{"compound": "PbFe2ZrO6", "space_group": "R3", "system": "Ba substituting for Pb, 1 in 4", "method": "DFT (PBE)", "net spin magnetisation per cell [Bohr magnetons]": 0.000, "maximum local spin moment [Bohr magnetons]": 3.743}